DFT results

| crystal | space group | case | functional | remark | result |
|---|---|---|---|---|---|
| homogeneous gas-phase conversion of Ir(acac)(CO)$_{2}$ and SiH$_{2}$Cl$_{2}$ into IrCl(CO)$_{2}$ and SiH$_{2}$ClOC(CH$_{3}$)(CHC(CH$_{3}$)(O)) by exchange of ligands | - | acac: acetylacetonate | ωB97M-V//ωB97X-D3(BJ) | - | Eckart tunneling correction factor for the highest transition state at 100 °C 1; Eckart tunneling correction factor for the highest transition state at 200 °C 1; Eckart tunneling correction factor for the highest transition state at 300 °C 1; Eckart tunneling correction factor for the highest transition state at 400 °C 1 |
| a-InGaZnO$_{4}$ functionalized with OH at 6.9 groups/nm² | - | C atom (in C10H31N5Ta; bonded to 3 H and N; one of 10 alike) of reacted Ta(NMe2)5 (turned into C10H31N5Ta (with H from the slab, on Ga and O)), adsorbed at a surface density of 0.86 × 10¹⁴ per cm² | HSE06 ΔSCF on r2SCAN+rVV10 geometries | its lab check passed, but had no case like this; one small patch, and a learned potential made the glass; the surface is metastable, as it has a lower form; other products may be lower | C 1s core-level binding energy (CLBE, from the surface's pre-adsorption vacuum level, aligned to one measured peak) 290.70 eV |
| interstitially incorporated N$_{2}$ molecule in amorphous gallium-zinc oxide (Ga:Zn molar ratio of 1:1) | - | adjacent to a void, where the charge 0 state is an N$_{2}$ molecule with no metal bound to either N, Fermi energy at the conduction band edge, relative to gaseous N$_{2}$ | HISS | a learned potential made the glass; not checked against measurements; without dispersion; one site in one model | E$_{f}$ (q = 0) 1.28 eV |
| substitutional N at the O site in a-InGaZnO with In:Ga:Zn = 10:1:1 | - | at an O site with original In–O bond lengths of 2.15, 2.15, 2.21 and 2.21 Å | r2SCAN meta-GGA | a learned potential made the glass; not checked against measurements, and a related check on crystals missed; one site in one model | (1+/1-) level relative to the valence band maximum 0.19 eV |
| cyclic BBB adsorbed on the Ru(0001) surface | - | - | r2SCAN+rVV10//rev-vdW-DF2 | the same calculation in rev-vdW-DF2 missed its lab check; some starts fell apart, so it may be short-lived | formation energy ΔE$_{f}$ with respect to gaseous BH$_{3}$ and H$_{2}$ -3.38 eV |
| elementary step cyclo[C(CHCH$_{3}$)CHCHCHCH]* + O* -> cyclo[C(CHCH$_{2}$)CHCHCHCH]* + OH* on the Rh(211) surface | - | - | harmonic transition-state theory on rev-vdW-DF2 | this method missed its lab check on barriers | log10 of the forward rate constant in s⁻¹ at 200 °C, per site at unit coverages 1.5; log10 of the forward rate constant in s⁻¹ at 300 °C, per site at unit coverages 3.4; log10 of the forward rate constant in s⁻¹ at 400 °C, per site at unit coverages 4.7; log10 of the backward rate constant in site⁻¹ s⁻¹ at 300 °C and unit coverages -0.6 |
| the aqueous cleavage of the Si-N bond of Si(NH2)3-N(SiH3)2 (a cluster model of silicon nitride) by H3PO4 | - | 3 further explicit waters, etchant at 1 mol/L, associative path | ωB97M-V/SMD//B3LYP-D4 | this method missed its lab check | electronic energy of the post-reaction complex with respect to the separated reactants -183.0 kJ/mol |
| monoclinic Ga$_{2}$O$_{3}$ | - | gallium-site chromium, Ga site with O coordination number 6 and average bond distance 2.00 Å, supercell moment 2 μB for charge +1, 3 μB for charge 0 | HISS | the host also self-traps holes; such values missed their lab check | vertical photoluminescence energy for hole capture at charge 0 0.34 eV; vertical valence-band-to-defect transition energy, initial charge +1 2.48 eV |
| I | Immm | r2SCAN-relaxed structure, a < b < c | LAK | without dispersion, so weakly bound layers or chains may lie too far apart; the lattice has imaginary phonons at 295 K in one or more functionals | average Fermi velocity 13.8 ×10⁵ m/s |
| clean Co(0001) surface | - | reaction Ru(tmm)(CO)3 → C7H5O3Ru* + H* (by C-H scission; Ru(tmm)(CO)3 = tricarbonyl(trimethylenemethane)ruthenium) at a full inhibitor layer of acetylacetone (enol) (bound by Hacac → C5H7O2* + ½ H2; 2.7 per nm²), less one molecule per cell,, supercell area of 1.47 nm² | r2SCAN+rVV10 | an unconfirmed saddle; the inhibitors move aside, over an unknown barrier | length of the reacting C–H bond in the transition-state structure 1.66 Å; length of the reacting H–Co bond in the transition-state structure 1.52 Å; length of the reacting C–Co bond in the transition-state structure 1.93 Å |
| free-standing (010) slab of polar orthorhombic (Pca21) ZrO$_{2}$ with 6 cation layers | - | polar c axis, +1.5% in-plane biaxial strain, unpassivated | HSE06 on r2SCAN+rVV10 geometries | not checked against measurements; it may have no barrier to the lower form; only metastable | surface energy γ (mean of both faces, relative to the equally strained crystal) 1.7 J/m²; ΔE vs. unstrained bulk m-phase (P21/c) 562.9 meV per cation; size of the vacuum-level shift from one face to the other 0.00 eV |
| 2H-MoS$_{2}$ | - | sulfur-site nitrogen adjacent to hydrogen at an interstitial site, 2H polytype, at the measured lattice, charge 0, C3v symmetry, local vibrational mode: the 2nd highest of 5, a bend or wag of H across its bond to N, 2-fold degenerate | HSE06 hybrid DFT | - | mode frequency (harmonic) 910 1/cm |
| a-InGaO (In:Ga = 1:2) | - | Ga atom (bonded to 5 O at 1.86 to 2.06 Å) (the lower in coupling of 2 such), sample 1, generated by quenching, no defect introduced | r2SCAN with semicore states | such values missed their lab check; a learned potential made the glass | ⁷¹Ga quadrupolar coupling constant C_Q -23.6 MHz |
| amorphous Ga-Zn oxide (Ga:Zn = 2:1) | - | Ga atom (neighbours O at 1.82, 1.83, 1.90 and 1.93 Å; nearest metal Ga at 3.01 Å; 3.19 Å from the defect) at interstitial H (charge 0; as H on metal; nearest metals Zn at 1.7 Å, Zn at 2.8 Å, Ga at 3.2 Å, Ga at 3.3 Å and Ga at 3.4 Å) | HSE06 on r2SCAN geometries | a learned potential made the glass; this method's Ga and In couplings were 30 to 70% too small in two measured radicals; the isotropic part lacks core polarization; this form is never the stable one in HSE06 | ⁶⁹Ga Fermi-contact hyperfine constant -5.6 MHz; ⁶⁹Ga principal hyperfine coupling (smallest in magnitude) -5.2 MHz; ⁶⁹Ga hyperfine tensor eigenvalue of second-largest magnitude -5.8 MHz; largest-magnitude principal value of the ⁶⁹Ga hyperfine tensor -5.9 MHz |
| OH-covered Cu$_{2}$O(100) (5.6 bridging OH per nm²), a model for native Cu oxide | - | reaction [C2H3O2]* + MoCl5 → Cl* + [C2H3O2]MoCl4* at a full inhibitor layer of acetic acid (bound by AcOH + OH* → C2H3O2* + H2O; 5.6 per nm²), less one molecule per cell,, at a gas pressure of 10 Pa, in a 1.43 nm² simulation cell | transition-state theory on HSE06-D3(BJ)//r2SCAN+rVV10 | not checked against measurements; from a constrained structure, not a true saddle; the constraint may raise the top; with estimated vibrations | common logarithm of the forward reaction rate coefficient (per second, from the adsorbed state) at 400 °C 8.4 |
| reaction Mo(CH2CHCH2)Cp(CO)2* → MoCp(CO)2* + CH2CHCH2* on Mo(110) precovered with 1.7 (Cp) per nm² | - | A = 1.75 nm² | r2SCAN+rVV10//rev-vdW-DF2 | the same calculation in rev-vdW-DF2 missed its lab check on clean surfaces' barriers; no saddle, as the path falls straight to the products | barrier along the proposed path, relative to the gas-phase reactant -5.66 eV |
| Si-H oxidation step for SiGe in aqueous PAA (peracetic acid) modeled with the Si(GeH$_{3}$)$_{2}$F-H cluster | - | 3 more waters included explicitly, 1 mol dm⁻³ etchant, oxidation proceeds stepwise | B3LYP-D4/C-PCM | this method missed its lab check | Gibbs free energy increase at 25 °C between the two points that define the ωB97M-V barrier 77.9 kJ/mol |
| a 2-atom Co cluster on bare β-Mo2N(001) | - | - | DFT (PBEsol) | the same calculation in r2SCAN+rVV10 missed its lab check; reactions weren't searched for, so a lower one may exist | energy difference E(surface bonds broken) − E(lowest intact form) -1.11 eV |
| isolated neutral Kr–Kr atom pair | - | CM-frame energies, classical scattering off the repulsive wall of the lowest electronic state found | scalar-relativistic PBE0 | the same calculation in r2SCAN missed its lab check on noble gases' repulsion below 80 eV | transport cross-section σ$_{tr}$ at E = 100 eV 5.15 Å²; transport cross-section σ$_{tr}$ at E = 300 eV 2.95 Å²; transport cross-section σ$_{tr}$ at E = 1000 eV 1.51 Å²; transport cross-section σ$_{tr}$ at E = 3000 eV 0.789 Å² |
| GaN(10$\bar{1}$0) with NH$_{2}$ on every surface Ga and H on every surface N, one per atom | - | reaction N-GaMe2* + NH3 → N-GaMe(NH2)* + CH4 (co-reactant's ligand exchange; following N-H* + GaMe3 → N-GaMe2* + CH4; the grafted Ga is bonded to one N and one NH2 of the surface), surface supercell of 0.99 nm² | transition-state theory on ωB97M-V//r2SCAN+rVV10 | r2SCAN+rVV10 missed its lab check on barriers | decadic logarithm of the rate per available site in 1/s, from the gas phase over the barrier, at 1 Torr and 100 °C -19.4; decadic logarithm of the rate per available site in 1/s, from the gas phase over the barrier, at 1 Torr and 200 °C -14.6; decadic logarithm of the rate per available site in 1/s, from the gas phase over the barrier, at 1 Torr and 300 °C -11.4; decadic logarithm of the rate per available site in 1/s, from the gas phase over the barrier, at 1 Torr and 400 °C -9.1; log10[k(100 °C)/s⁻¹], starting from the adsorbed state -14.9; log10[k(200 °C)/s⁻¹], starting from the adsorbed state -8.9 |
| aluminum–fluorine bond cleavage in AlF$_{2}$(H$_{2}$O)$_{3}$-F by HF under aqueous conditions | - | with 3 extra explicit water molecules and 1 M etchant, route where the new group first attaches to the metal | LC-ωPBE-D3(BJ)/SMD//B3LYP-D4 | this method missed its lab check; ωB97M-V's barriers on metals are below measured ones | maximum Gibbs energy rise from the reactants or any minimum to a later transition state at 25 °C 31.0 kJ/mol; log10 of the pseudo-first-order Eyring rate constant per bond in s⁻¹ at 25 °C and 1 mol/L etchant 7.4 |
| TS for the abstraction WO$_{2}$Cl$_{2}$ + CH$_{3}$ → WO$_{2}$Cl + CH$_{3}$Cl in the gas phase | - | doublet-state reaction | ωB97X-D3(BJ) | - | magnitude of ν$_{imag}$ 550 1/cm; d(W–C) of the additional bond between the reactants 3.91 Å; Mayer bond order (MBO) of the additional W–C bond linking the reactants 0.16; q$_{Hirshfeld}$ (first reactant fragment) -0.12 e; net spin population on the first reactant fragment 0.50 |
| 2H-AlN | - | aluminum-site beryllium, most stable configuration of each charge state | HSE06 hybrid DFT | not checked against measurements | algebraically smallest eigenvalue of P$_{ij}$, the elastic dipole tensor, in the -1 charge state with E$_{F}$ at the valence-band edge (positive if the crystal expands) -10.9 eV; second-largest principal value of the elastic dipole tensor P$_{ij}$ at q = -1 with the Fermi level at the valence band edge (positive sign for expansion) -1.8 eV; elastic dipole tensor, max. principal value (q = -1, E$_{F}$ at VBM, > 0 for expansion) -1.8 eV |
| carbon-doped oxide (SiCOH) with two CH3 for every three Si (amorphous Si$_{27}$C$_{18}$O$_{45}$H$_{54}$ model) | - | reaction Si-O + CH3OH → Si-OCH3 + H-O of one molecule with one Si-O bond, one bond chosen as representative, 1.62 Å long, coordination 3 O + 1 C at the attacked Si and 2 Si at the leaving O, angle at that O 150° | PBE0-D3(BJ) on r2SCAN+rVV10 geometries | not checked against measurements; the glass is a bond-switching model | encounter complex energy relative to the infinitely separated molecule and glass -0.37 eV |